We ran a collision-limit estimate on PBE0-D3(BJ) on the gas-phase reaction SiMe3(NHiPr) → SiMe3 + NHiPr (remark: not checked against measurements) and found that its common logarithm of an upper bound on the high-pressure-limit rate constant in s⁻¹ at 200 °C is -25.3, its common logarithm of an upper bound on the high-pressure-limit rate constant in s⁻¹ at 300 °C is -17.4 and its common logarithm of an upper bound on the high-pressure-limit rate constant in s⁻¹ at 400 °C is -11.9.

When the gas-phase reaction AsMe → As + Me is calculated with a collision-limit estimate on ωB97M-V//PBE0-D3(BJ) (remark: not checked against measurements), the common logarithm of an upper bound on the high-pressure-limit rate constant in s⁻¹ at 200 °C is -10.2, the common logarithm of an upper bound on the high-pressure-limit rate constant in s⁻¹ at 300 °C is -5.6 and the common logarithm of an upper bound on the high-pressure-limit rate constant in s⁻¹ at 400 °C is -2.4.

When the gas-phase reaction MnCp(CO)2(OH2) → MnCp(CO)(OH2) + CO is calculated with a collision-limit estimate on CCSD(T)//PBE0-D3(BJ) (remark: not checked against measurements; a ground state's spin is unsure; a large T1 diagnostic), the common logarithm of an upper bound on the high-pressure-limit rate constant in s⁻¹ at 200 °C is 1.4, the common logarithm of an upper bound on the high-pressure-limit rate constant in s⁻¹ at 300 °C is 4.9 and the common logarithm of an upper bound on the high-pressure-limit rate constant in s⁻¹ at 400 °C is 7.3.

We ran a collision-limit estimate on PBE0-D3(BJ) on the gas-phase reaction BEt2 → BEt + Et (remark: not checked against measurements) and found that its common logarithm of an upper bound on the high-pressure-limit rate constant in s⁻¹ at 200 °C is -16.7, its common logarithm of an upper bound on the high-pressure-limit rate constant in s⁻¹ at 300 °C is -10.4 and its common logarithm of an upper bound on the high-pressure-limit rate constant in s⁻¹ at 400 °C is -6.0.